Calculated properties

At the r²SCAN level, a-Cu-N (25 at.% N, balance Cu) (remark: a learned potential made the glass) shows a mass density of 6.504 g/cm3, a mean number of nearest neighbours of 8.85, an average bond length of 2.410 Å and an E_form of 0.337 eV/atom.
At the r²SCAN level, amorphous Sn28Ga27In27Zn18 oxide (remark: a learned potential made the glass) shows a static dielectric constant ε0 of 13.4.
At the r²SCAN level, Zr-Ni metallic glass (25 at.% Ni, balance Zr) (remark: a learned potential made the glass) shows a mass density of 6.945 g/cm3, a mean number of nearest neighbours of 12.4, an average bond length of 3.050 Å and an E_form of -0.110 eV/atom.
At the r²SCAN with HSE06's shift level, amorphous Si50La34Ti16 oxide (remark: a learned potential made the glass) shows a calculated Tauc gap of 4.52 eV and a n (λ = 633 nm) of 1.820.
At the r²SCAN level, amorphous Hf73Zr16Ba11 oxide (remark: a learned potential made the glass) shows a static dielectric constant ε0 of 20.2.
At the r²SCAN level, a-In0.31Sn0.29Zn0.21Hf0.19O1.64 (remark: a learned potential made the glass) shows a static dielectric constant ε0 of 15.2.
At the r²SCAN+D3 level, a-S0.67Ge0.33 (remark: a learned potential made the glass) shows a calculated bandgap without tail states of 2.24 eV.
According to r²SCAN, amorphous hafnium silicon oxynitride (Si/(Hf+Si) = 0.09, N/(N+O) = 0.18) (remark: a learned potential made the glass) has a static dielectric constant ε0 of 18.7.